Compound & Space group & System & Functional & Remark & Result \\
\hline
otherwise H-saturated Si(001)(2×1) & - & reaction Si2H6(g) → SiH3* + SiH3* (dissociative adsorption; SiH3 goes to the Si atom and SiH3 to the Ge atom) at the two atoms of one dimer (bare Si and bare Ge), 2.36 nm² simulation cell & ωB97M-V//r²SCAN+rVV10 with a CCSD(T) cluster correction & r2SCAN+rVV10 missed its lab check on barriers & transition-state energy relative to the adsorbed state 0.71 eV; energy of the transition state above the separated reactants 0.14 eV; reverse reaction barrier 2.68 eV; maximum uphill energy along the reaction pathway, from any state to any later one 0.71 eV \\
wurtzite Al$_{0.67}$Sc$_{0.33}$N doped with 12.5% B on the cation sites & - & no applied stress, one quasirandom Al$_{26}$Sc$_{16}$B$_6$N$_{48}$ supercell, lowest-energy route found for polarity inversion of 48 f.u., path unconstrained & r²SCAN+rVV10 & - & cell volume per cation at the saddle point 22.32 Å^3; c/a ratio at the saddle point 1.495; calculated VBM–CBM gap (at the transition state) 2.80 eV \\
wurtzite GaN & P63mc & Ge on N's site, charge +2, spin 3/2, about C3v symmetry, nucleus: Ga with 3 N at 1.90 Å and 1 Ge at 2.39 Å, 2.39 Å from the atom with the most spin, mean of 3 alike & r²SCAN on HSE06 geometries & the isotropic part lacks core polarization; in a test radical the isotropic part was over 25% off the all-electron value & isotropic hyperfine parameter a(⁶⁹Ga) -26.9 MHz; ⁶⁹Ga anisotropic hyperfine parameter b (A∥ = a + 2b) 17.1 MHz \\
YNiSi$_3$ & Cmmm, #65 & r2SCAN cell and atomic positions, with b > c > a & PBEsol + Boltzmann transport with a constant mean free path & not checked against measurements & transverse orbital magnetoresistance Δρ/ρ at Bλ = 100 T nm (averaged over three axes) 2.3 %; transverse orbital magnetoresistance Δρ/ρ at Bλ = 1000 T nm (averaged over three axes) 57 %; relative resistivity change from orbital motion in a longitudinal magnetic field, averaged over three axes at Bℓ = 100 T nm 0.96 %; relative resistivity change from orbital motion in a longitudinal magnetic field, averaged over three axes at Bℓ = 1000 T nm 19 % \\
reaction SiCl* + H* → HCl* + Si* on Si-terminated C49-TiSi2(021) (axes a < c < b) & - & - & harmonic transition-state theory on optB88-vdW//rev-vdW-DF2 & the same calculation in rev-vdW-DF2 missed its lab check on barriers & log₁₀(k$_1$/s⁻¹), forward step, per site with θ = 1 for each adsorbed reactant, T = 200 °C -4.0; log₁₀(k$_1$/s⁻¹), forward step, per site with θ = 1 for each adsorbed reactant, T = 300 °C -1.0; log₁₀(k$_1$/s⁻¹), forward step, per site with θ = 1 for each adsorbed reactant, T = 400 °C 1.2; log10 k$_b$ (s⁻¹ per site, unit coverages) at 300 °C 9.9 \\
Si(OEt)4 adsorbed on bare bixbyite In2O3(111) & - & coverage 0.56 per nm², intact & rev-vdW-DF2//r²SCAN+rVV10 & not checked against measurements & energy of adsorption, negative when adsorption is favorable -1.75 eV \\
oxygen vacancy near the interface between amorphous Al$_2$O$_3$ and SnO(001) & - & 1.1 Å into the amorphous Al2O3 from interface 1, total charge +1, reaction: H in the O vacancy → the vacancy + H on a nearby anion & r²SCAN+rVV10 + harmonic transition-state theory & one path at one site in one model; only H's modes are counted; no tunnelling; not checked against measurements & factor by which the forward reaction is faster with hydrogen than with deuterium at 125 °C 1.9; factor by which the forward reaction is faster with hydrogen than with deuterium at 400 °C 1.6; deuterium kinetic isotope effect (k$_H$/k$_D$) for the backward reaction at 125 °C 4.2; deuterium kinetic isotope effect (k$_H$/k$_D$) for the backward reaction at 400 °C 2.5 \\
hydrogen-covered germanium (110) surface & - & reaction AsH3(g) + H* → AsH2* + H2(g) (exchange with a surface group; the two bonds swap partners) at a surface Ge atom, 1.36 nm² simulation cell & transition-state theory on ωB97M-V//r²SCAN+rVV10 with a CCSD(T) cluster correction & not checked against measurements & log10(rate/s⁻¹) per free site from the gas at 1 Torr, 300 °C -15.4; log10(rate/s⁻¹) per free site from the gas at 1 Torr, 400 °C -12.6; log10(rate/s⁻¹) per free site from the gas at 1 Torr, 500 °C -10.6; base-10 logarithm of the rate constant (s⁻¹) at 300 °C, with the adsorbed state as the initial state -7.4 \\
the reaction Ti(N(CH3)2)4(g) + 3 [Al(CH3)2Cl]2(g) + 5/2 H2(g) → Al3Ti(s) + 3 Al(CH3)Cl2(g) + 4 CH3NCH2(g) + 9 CH4(g) & - & - & rev-vdW-DF2 & this method missed its lab check, putting depositions too far uphill & electronic energy change of the reaction, ΔE 3.39 eV; ΔG$_{rxn}$ (200 °C, each gas at 1 bar) -2.73 eV; ΔG$_{rxn}$ (300 °C, each gas at 1 bar) -3.97 eV; ΔG$_{rxn}$ (400 °C, each gas at 1 bar) -5.18 eV \\
interstitial Ag near the interface of amorphous HfO2 on amorphous In3GaZn2O8 & - & 0.5 Å into the amorphous In3GaZn2O8 from interface 2, bonded to 4 O at charge +3, bonded to 3 O + 1 Zn at charge +1, Fermi level at the VBM of amorphous In3GaZn2O8, against fcc Ag & HSE & one site in one model; includes a wider rearrangement of the stack; a hybrid's energy for a metal is a doubtful reference; not checked against measurements & ΔE$_f$, charge state +3 -1.98 eV; ΔE$_f$, charge state +2 -1.24 eV; ΔE$_f$, charge state +1 -0.34 eV \\
oxygen vacancy (V_O) in the vicinity of the β-Ga$_2$O$_3$(-201)/amorphous Al$_2$O$_3$ interface & - & 1.1 Å into the amorphous Al2O3 from interface 1, total charge +2, reaction: H in the O vacancy + H on a nearby anion → the vacancy + H2 & HISS + transition-state theory with a kT/h prefactor & one path at one site in one model; the products have a lower arrangement; not checked against measurements & log10 k$_r$ (s⁻¹, ZPE-corrected, T = 125 °C) 10.0; log10 k$_r$ (s⁻¹, ZPE-corrected, T = 400 °C) 11.4 \\
gas-phase dissociative electron attachment e⁻ + SnH2Ph → SnH2 + Ph⁻ & - & - & CCSD(T)//ωB97X-D3(BJ) & not checked against measurements & E$_{th}$ (thermochemical, 0 K) 1.07 eV \\
Ta adatom on free-standing 1H-WSe$_2$ monolayer with a WSe_6 vacancy, one W removed with all six nearest Se & - & - & rev-vdW-DF2 on r²SCAN+rVV10 geometries & the same calculation in r2SCAN+rVV10 missed its lab check; may not be converged; the empty opening is metastable & energy of the transition state for crossing the sheet, with the free atom as zero -9.04 eV; transition-state energy for passing through the sheet, relative to an adatom on the pristine sheet -7.21 eV \\
reaction Si3H8* + I* → SiH3SiH2SiH2* + HI* on Sc/Si-terminated ScSi(010) (axes c < a < b) & - & - & rev-vdW-DF2 & this method missed its lab check; the program warned about an electronic state; only an estimate, as no saddle converged & E$_a$ relative to separately adsorbed reactants 2.58 eV \\
α-cristobalite SiO2(101) with 4.9 single silanols per nm² & - & band of the scissor of NH2 bonded to Mo (one mode per cell) at the reacting site after the step O-MoCl4* + NH3 → O-MoCl3(NH2)* + HCl (earlier: MoCl5 binds at O-H and loses Cl as HCl), 1.6 nm² cell & r²SCAN+rVV10 & such values missed their lab check in r2SCAN+rVV10; the product may have lower forms & harm. freq. 1538 1/cm; harmonic wavenumber ν̃ of the deuterated analogue (D instead of H) 1152 1/cm \\
the gas-phase dissociative ionization e⁻ + Se(tBu)Cl → SeCl⁺ + tBu + 2 e⁻ & - & - & r²SCAN-D4//ωB97X-D3(BJ) & not checked against measurements & E$_{th}$ (thermochemical, 0 K) 11.52 eV \\